[r2SCAN] Ca2MgAl (P4/mmm): electrons per atom (filled shells, Al 3p) = 3.1, band centre from the Fermi level (filled shells, Al 3p) = -1.37 eV
[r²SCAN+rVV10] C7H15ClN2O4 (P1, no. 1): mean electron effective mass = 0.79 m_e
[r2SCAN] La5SnSi2 (I4/mcm): states at the Fermi level per eV per atom of its element (La 5d) = 0.97, states at the Fermi level per eV per atom of its element (La 4f) = 0.078, states at the Fermi level per eV per atom of its element (Sn 5s) = 0.023, states at the Fermi level per eV per atom of its element (Sn 5p) = 0.21, states at the Fermi level per eV per atom of its element (Si 3p) = 0.14
[r²SCAN+U shifted to the HSE06 gap] K2LiUBr6 (Fm-3m): direct absorption at 589 nm = 0.00 per μm, efficiency of an ideal solar cell 0.5 μm thick by direct absorption = 4.7 %
[r2SCAN] Ag6VF12 (R-3): bulk modulus = 46 GPa
[r2SCAN] PdIr2Ca8 (Cm, no. 8): resistivity times mean free path along worst axis = 36.5 ×10⁻¹⁶ Ω m²
[r2SCAN] Na4NpO4(OH)3·2H2O (P-1, no. 2): electron density of states mass = 44 m_e, effective density of conduction states at 300 K = 7.4e+21 per cm³, distance to the next conduction band = 0.00 eV, hole mass = 27 m_e, hole density of states mass = 22 m_e, effective density of valence states at 300 K = 2.5e+21 per cm³
[r2SCAN] GaInZn2 (Cmcm, no. 63): mean Bader basin volume (Zn) = 16.7 Å³, mean Bader basin volume (In) = 22.1 Å³, mean Bader basin volume (Ga) = 18.6 Å³
[r²SCAN+U] CmVO3 (Pnma): nearest neighbours (V–O) = 1.99 Å, nearest neighbours (Cm–O) = 2.33 Å
[r2SCAN] CuSO4·H2O (P-1): elastic constant (C24) = -2.5 GPa, elastic constant (C25) = -4.6 GPa, elastic constant (C26) = -5.6 GPa, elastic constant (C34) = 3.0 GPa, elastic constant (C35) = -3.2 GPa, elastic constant (C36) = -5.0 GPa
[r2SCAN] IrNdSi3 (I4mm, no. 107): mean interband ε2 from 800 to 2500 nm = 27
[r2SCAN] PtLa (Cmcm, no. 63): wavelength (dip in reflectance) = 730 nm, reflectance (dip in reflectance) = 37 %